First-principles data

orthorhombic BaCu₄As₂ [Cmmm], at p = 20 GPa; PBEsol; density of states within about 0.2 eV of the Fermi level: 0.323 states/eV per atom
InGaS2Te [Cc]; HSE06; bulk modulus: 23 GPa
tetragonal InBN₂ [P-4m2]; PBEsol; elastic Debye temperature: 649.9 K
tetragonal CdMgS₂ [P4/mmm]; SevenNet-l3i5 (machine-learned potential) (remark: without LO-TO splitting); top optical phonon: 247 cm⁻¹
Sr2BiSbO6 [C2/m]; PBEsol; energy of formation: -2.11 eV per atom
hexagonal ZnO [P6₃mc]; PBEsol; theoretical band gap: 0.63 eV [measured: ZnO (wurtzite, P63mc): band gap = 3.2 eV]
monoclinic Y₂PS [C2/m]; r2SCAN; volume: 22.1 Å³ per atom
rhombohedral Zr₂VRe [R-3m]; WC; net moment: 0.00 μB per atom